A Hf substitutional on Ta in Mn2 O7 Ta2 in C2/m, monoclinic (site fraction 1/6) was studied in r²SCAN (remark: not the ground state; doubtful), where its substitution energy equals -0.46 eV.

A Pb substitutional on Mg (14-fold site) in Ag1 Ba4 Mg3 in P4/mmm, tetragonal (site fraction 1/12) was studied in TM (remark: doubtful: it includes the strain energy of another functional's geometry), where its substitution energy equals -1.20 eV.

A Ti substitutional on Zr (site 3 of 3) in ordered Hf₀.₃₇₅Zr₀.₆₂₅N in R-3m, rhombohedral (site fraction 1/10) was studied in SOGGA (remark: doubtful: it includes the strain energy of another functional's geometry), where its substitution energy equals 0.43 eV.

A Ti substitutional on Sc (site 2 of 2) in yttrium orthoscandate (YScO₃) in R3, rhombohedral (site fraction 1/8) was studied in HSE06, where its substitution energy equals 1.75 eV.